Calculated properties

La3Ag9Zn2 [Immm] by r2SCAN -> Im ε_inter at ħω = 0.5 eV 112, Im ε_inter at ħω = 0.75 eV 58, Im ε_inter at ħω = 1 eV 38, Im ε_inter at ħω = 1.25 eV 30, Im ε_inter at ħω = 1.5 eV 21, Im ε_inter at ħω = 2 eV 14
Y₅RuAu₂ [Pbam] by r2SCAN -> Im ε_inter at ħω = 0.5 eV 82, Im ε_inter at ħω = 0.75 eV 43, Im ε_inter at ħω = 1 eV 28, Im ε_inter at ħω = 1.25 eV 25, Im ε_inter at ħω = 1.5 eV 20, Im ε_inter at ħω = 2 eV 15
Co₃Ru [P6₃/mmc] by r2SCAN -> Im ε_inter at ħω = 3 eV 21, Im ε_inter at ħω = 5 eV 6.3
YRu₂Ge₂B [P4/mmm] by r2SCAN -> Im ε_inter at ħω = 3 eV 13, Im ε_inter at ħω = 5 eV 12
La₂YRh₄Sn₃ [P-4m2] by r2SCAN -> Im ε_inter at ħω = 0.5 eV 52, Im ε_inter at ħω = 0.75 eV 36, Im ε_inter at ħω = 1 eV 30, Im ε_inter at ħω = 1.25 eV 21, Im ε_inter at ħω = 1.5 eV 16, Im ε_inter at ħω = 2 eV 17
Ba3Au4In4 [Immm] by r2SCAN -> Im ε_inter at ħω = 0.5 eV 70, Im ε_inter at ħω = 0.75 eV 44, Im ε_inter at ħω = 1 eV 34, Im ε_inter at ħω = 1.25 eV 24, Im ε_inter at ħω = 1.5 eV 19, Im ε_inter at ħω = 2 eV 10
TbCo₂Si₂ [I4/mmm] by r2SCAN -> Im ε_inter at ħω = 0.5 eV 48, Im ε_inter at ħω = 0.75 eV 45, Im ε_inter at ħω = 1 eV 27, Im ε_inter at ħω = 1.25 eV 21, Im ε_inter at ħω = 1.5 eV 17, Im ε_inter at ħω = 2 eV 13
PtInGe [C2/m] by r2SCAN -> Im ε_inter at ħω = 3 eV 18, Im ε_inter at ħω = 5 eV 8.0
LaNi₃Sn₂ [P-62m] by r2SCAN -> Im ε_inter at ħω = 3 eV 11, Im ε_inter at ħω = 5 eV 7.8
TiVB₄ [Immm] by r2SCAN -> Im ε_inter at ħω = 0.5 eV 50, Im ε_inter at ħω = 0.75 eV 33, Im ε_inter at ħω = 1 eV 23, Im ε_inter at ħω = 1.25 eV 22, Im ε_inter at ħω = 1.5 eV 22, Im ε_inter at ħω = 2 eV 22
Ca2NiSi [R3m] by r²SCAN+rVV10 -> Im ε_inter at ħω = 0.5 eV 93, Im ε_inter at ħω = 0.75 eV 24, Im ε_inter at ħω = 1 eV 22, Im ε_inter at ħω = 1.25 eV 9.2, Im ε_inter at ħω = 1.5 eV 8.5, Im ε_inter at ħω = 2 eV 8.0
CaNiIn [C2/m] by r2SCAN -> Im ε_inter at ħω = 3 eV 9.9, Im ε_inter at ħω = 5 eV 4.2
Sc₄AuSnO [Cmcm] by r2SCAN -> Im ε_inter at ħω = 0.5 eV 24, Im ε_inter at ħω = 0.75 eV 39, Im ε_inter at ħω = 1 eV 37, Im ε_inter at ħω = 1.25 eV 26, Im ε_inter at ħω = 1.5 eV 19, Im ε_inter at ħω = 2 eV 17
Pt₃Zn₂Al [P-3m1] by r2SCAN -> Im ε_inter at ħω = 3 eV 8.4, Im ε_inter at ħω = 5 eV 5.5
Mg₁₀Zn₃In₃ [P-62m] by r2SCAN -> Im ε_inter at ħω = 0.5 eV 191, Im ε_inter at ħω = 0.75 eV 115, Im ε_inter at ħω = 1 eV 71, Im ε_inter at ħω = 1.25 eV 51, Im ε_inter at ħω = 1.5 eV 37, Im ε_inter at ħω = 2 eV 18
MgIr₄Al₃ [P4/mmm] by r2SCAN -> Im ε_inter at ħω = 0.5 eV 24, Im ε_inter at ħω = 0.75 eV 14, Im ε_inter at ħω = 1 eV 9.0, Im ε_inter at ħω = 1.25 eV 8.4, Im ε_inter at ħω = 1.5 eV 13, Im ε_inter at ħω = 2 eV 14